DFT results

1. InGaZnO4 (amorphous), O atom (bonded to 2 In and 1 Ga; 3.48 Å from the defect) at interstitial H (charge +1; as a hydroxyl; nearest metals Ga at 2.4 Å, Ga at 2.5 Å, In at 2.5 Å, In at 2.6 Å and Zn at 3.3 Å): HSE06 on r²SCAN geometries (remark: such values missed their lab check; a learned potential made the glass) ¹⁷O C_Q 5.42 MHz